Calculated properties

PET-OMat-S+D3(BJ) (machine-learned potential) run on magnesium calcium iodide Mg2CaI6 (C2/m, #12) finished: shear modulus (Hill average) = 6.29 GPa, Young's modulus (Hill average) = 16.50 GPa, Poisson's ratio (Hill average) = 0.312
PET-OMat-S (machine-learned potential) run on Sc9NiPd2 intermetallic (Immm, #71) finished: shear modulus (Hill average) = 32.66 GPa, Young's modulus (Hill average) = 83.45 GPa, highest zone-centre vibration of the computed cell = 240.1 cm⁻¹, energy of mixing from Sc3Ni and Sc3Pd in the Immm structure = 5.630 meV/atom, Poisson's ratio (Hill average) = 0.277, longitudinal speed of sound in a polycrystal = 4.862 km/s
PET-OMAD-S (machine-learned potential) run on scandium gallium nitride Sc5Ga3N8 (Pmmm, #47) finished: shear modulus (Hill average) = 140.0 GPa, Young's modulus (Hill average) = 341.6 GPa, Poisson's ratio (Hill average) = 0.220, longitudinal speed of sound in a polycrystal = 8.540 km/s, transverse speed of sound in a polycrystal = 5.117 km/s, elastic Debye temperature = 767.4 K
MACE-MPA-0 (machine-learned potential) run on HfTiNbSn (P4mm) finished: shear modulus (Hill average) = 41.38 GPa, Young's modulus (Hill average) = 111.8 GPa, elastic constant C11 = 142.5 GPa, elastic constant C12 = 116.5 GPa, elastic constant C13 = 95.01 GPa, elastic constant C33 = 235.6 GPa
PET-OMat-S (machine-learned potential) run on Hg5Se4Te (R3m, #160) finished: shear modulus (Hill average) = 14.12 GPa, Young's modulus (Hill average) = 37.76 GPa, elastic constant C11 = 62.39 GPa, elastic constant C12 = 28.54 GPa, elastic constant C13 = 24.75 GPa, elastic constant C33 = 67.17 GPa
PET-MAD-S 1.6 (machine-learned potential) run on barium magnesium antimonide Ba2MgSb2 (Cmc2_1, #36) finished: shear modulus (Hill average) = 17.18 GPa, Young's modulus (Hill average) = 43.28 GPa, Poisson's ratio (Hill average) = 0.259, longitudinal speed of sound in a polycrystal = 3.365 km/s, transverse speed of sound in a polycrystal = 1.918 km/s, elastic Debye temperature = 187.8 K
PET-OMAD-S+D3(BJ) (machine-learned potential) run on Sb2S2Te (R-3m) finished: shear modulus (Hill average) = 22.25 GPa, Young's modulus (Hill average) = 57.41 GPa, elastic constant C11 = 76.87 GPa, elastic constant C12 = 28.01 GPa, elastic constant C13 = 34.57 GPa, elastic constant C33 = 62.55 GPa
SG4 run on rubidium silver selenide RbAgSe (P4/nmm, #129) finished: shear modulus (Hill average) = 12.75 GPa, Young's modulus (Hill average) = 32.60 GPa, elastic constant C11 = 51.68 GPa, elastic constant C12 = 8.49 GPa, elastic constant C13 = 17.36 GPa
PET-MAD-S 1.6 (machine-learned potential) run on rubidium lead cadmium telluride Rb2PbCd2Te4 (C2/m, #12) finished: shear modulus (Hill average) = 10.93 GPa, Young's modulus (Hill average) = 27.59 GPa, Poisson's ratio (Hill average) = 0.263, longitudinal speed of sound in a polycrystal = 2.482 km/s, transverse speed of sound in a polycrystal = 1.408 km/s, elastic Debye temperature = 139.5 K
EAM (force field) run on Ti2CuAl5 intermetallic (P4/mmm, #123) finished: shear modulus (Hill average) = 29.91 GPa, Young's modulus (Hill average) = 77.44 GPa, elastic constant C11 = 98.08 GPa, elastic constant C12 = 60.92 GPa, elastic constant C13 = 46.68 GPa, elastic constant C33 = 73.11 GPa
PET-MAD-S 1.6 (machine-learned potential) run on Be4Li4AsP3 (Imm2, #44) finished: shear modulus (Hill average) = 42.42 GPa, Young's modulus (Hill average) = 103.2 GPa, Poisson's ratio (Hill average) = 0.216, longitudinal speed of sound in a polycrystal = 7.291 km/s, transverse speed of sound in a polycrystal = 4.386 km/s, elastic Debye temperature = 591.7 K
GFN1-xTB (tight binding) run on In3P2As (C222, #21) finished: shear modulus (Hill average) = 20.63 GPa, Young's modulus (Hill average) = 55.74 GPa, Poisson's ratio (Hill average) = 0.351, Vickers hardness (empirical estimate) = 3.114 GPa, longitudinal speed of sound in a polycrystal = 4.271 km/s, transverse speed of sound in a polycrystal = 2.045 km/s